First-principles data

incoming C atom adsorbed on Mo(110) with 6.2 Br per nm² already on the surface, cell cross-section 1.12 nm^2 by RPBE//rev-vdW-DF2 (remark: the same calculation in rev-vdW-DF2 missed its lab check on clean surfaces) → formation energy referenced to gas-phase CH₄ and H₂ 1.41 eV, ΔΔE_ads vs. clean surface (positive = weaker binding) 0.13 eV
ZrB₂ (P6/mmm), potassium-for-zirconium substitution (K_Zr), chemical-potential range limited by precipitation of the pure elements or by vacancies forming spontaneously, without other compounds as competing phases by DFT-r2SCAN (remark: not checked against measurements; may not be converged with the cell's size) → solution energy of K under Zr-rich conditions, relative to bulk K 7.23 eV, solution energy of K under B-rich conditions, relative to bulk K 4.03 eV
a-Ga-Zn-O (cation ratio Ga:Zn = 1:5), O atom (bonded to 4 Zn; 3.01 Å from the defect) at interstitial H (charge -1; as H on metal; nearest metals Zn at 1.6 Å, Zn at 1.7 Å, Zn at 3.1 Å, Zn at 3.5 Å and Ga at 3.5 Å) by LAK on r2SCAN geometries (remark: such values missed their lab check; a learned potential made the glass; usually not the lowest form at this charge; includes a lasting rearrangement of the glass) → ¹⁷O quadrupolar coupling constant C_Q 2.13 MHz
amorphous SiO2 with 4.1 OH per nm², C atom (in C12H28HfO4; bonded to H, O and 2 C; C-O 1.41 Å, C-C 1.52 Å; one of 3 alike) of reacted Hf(OiPr)4 (split into C9H21HfO3 (on O) and C3H7O (on Si)), coverage 0.34 per nm² by HSE06 ΔSCF on r2SCAN+rVV10 geometries (remark: its lab check passed, but had no case like this; one small patch, and a learned potential made the glass; the surface is metastable, as it has a lower form; other products may be lower) → C 1s core-level binding energy (CLBE, from the surface's pre-adsorption vacuum level, aligned to one measured peak) 291.75 eV